Calculations on a 6-layer WSe2 multilayer stacked AbA BcB CaC AbA BcB AbA from the bottom up (site letters run upward through the stack, cations lowercase and anions uppercase) with rev-vdW-DF2 (remark: not checked against measurements) yield a site-averaged electrostatic potential difference φ_2 − φ_1 (layers indexed bottom to top) of -42.8 mV, a site-averaged electrostatic potential difference φ_3 − φ_2 (layers indexed bottom to top) of -53.4 mV, a site-averaged electrostatic potential difference φ_4 − φ_3 (layers indexed bottom to top) of -53.2 mV, a site-averaged electrostatic potential difference φ_5 − φ_4 (layers indexed bottom to top) of -51.6 mV and a site-averaged electrostatic potential difference φ_6 − φ_5 (layers indexed bottom to top) of 40.9 mV.

With optB86b-vdW, we obtain for a 6-layer stack of BN in Ab Bc Ab Ca Ab Bc stacking (site letters run upward through the stack, cations lowercase and anions uppercase) (remark: not checked against measurements) a site-averaged electrostatic potential difference φ_2 − φ_1 (layers indexed bottom to top) of 156.9 mV, a site-averaged electrostatic potential difference φ_3 − φ_2 (layers indexed bottom to top) of -138.6 mV, a site-averaged electrostatic potential difference φ_4 − φ_3 (layers indexed bottom to top) of -140.9 mV, a site-averaged electrostatic potential difference φ_5 − φ_4 (layers indexed bottom to top) of 139.5 mV and a site-averaged electrostatic potential difference φ_6 − φ_5 (layers indexed bottom to top) of 117.8 mV.

Calculations on a 4-layer GaS stack in AbbA BccB CaaC BccB stacking order (site letters run upward through the stack, cations lowercase and anions uppercase) with HSE06 on r²SCAN+rVV10 geometries (remark: not checked against measurements) yield a site-averaged electrostatic potential difference φ_2 − φ_1 (layers indexed bottom to top) of 0.2 mV, a site-averaged electrostatic potential difference φ_3 − φ_2 (layers indexed bottom to top) of -7.0 mV and a site-averaged electrostatic potential difference φ_4 − φ_3 (layers indexed bottom to top) of -0.1 mV.

With HSE06 on r²SCAN+rVV10 geometries, we obtain for a 5-layer stack of MoSe2 in AbA BcB CaC BcB AbA stacking (sites lettered from the bottom, anions in capitals) (remark: not checked against measurements) a site-averaged electrostatic potential difference φ_2 − φ_1 (layers indexed bottom to top) of -38.9 mV, a site-averaged electrostatic potential difference φ_3 − φ_2 (layers indexed bottom to top) of -46.3 mV, a site-averaged electrostatic potential difference φ_4 − φ_3 (layers indexed bottom to top) of 46.3 mV and a site-averaged electrostatic potential difference φ_5 − φ_4 (layers indexed bottom to top) of 38.9 mV.

Calculations on a 6-layer stack of MoS2 in AbA BcB CaC AbA BcB AbA stacking (sites lettered from the bottom, anions in capitals) with r²SCAN+rVV10 (remark: not checked against measurements) yield a site-averaged electrostatic potential difference φ_2 − φ_1 (layers indexed bottom to top) of -46.6 mV, a transferred electron density Δn from layer 1 (lower) to layer 2 (upper) of 1.67 ×10¹² cm⁻², a site-averaged electrostatic potential difference φ_3 − φ_2 (layers indexed bottom to top) of -55.9 mV, a transferred electron density Δn from layer 2 (lower) to layer 3 (upper) of 1.76 ×10¹² cm⁻², a site-averaged electrostatic potential difference φ_4 − φ_3 (layers indexed bottom to top) of -56.4 mV and a transferred electron density Δn from layer 3 (lower) to layer 4 (upper) of 1.77 ×10¹² cm⁻².

Calculations on a 4-layer stack of GaSe in AbbA BccB CaaC AccA stacking (sites lettered from the bottom, anions in capitals) with optB86b-vdW (remark: not checked against measurements) yield a site-averaged electrostatic potential difference φ_2 − φ_1 (layers indexed bottom to top) of -12.4 mV, a site-averaged electrostatic potential difference φ_3 − φ_2 (layers indexed bottom to top) of -23.6 mV and a site-averaged electrostatic potential difference φ_4 − φ_3 (layers indexed bottom to top) of -10.9 mV.

With HSE06 on r²SCAN+rVV10 geometries, we obtain for a 5-layer stack of InSe in AbbA BccB CaaC BccB AbbA stacking (site letters run upward through the stack, cations lowercase and anions uppercase) (remark: not checked against measurements) a site-averaged electrostatic potential difference φ_2 − φ_1 (layers indexed bottom to top) of 14.0 mV, a site-averaged electrostatic potential difference φ_3 − φ_2 (layers indexed bottom to top) of 0.9 mV, a site-averaged electrostatic potential difference φ_4 − φ_3 (layers indexed bottom to top) of -0.9 mV and a site-averaged electrostatic potential difference φ_5 − φ_4 (layers indexed bottom to top) of -14.0 mV.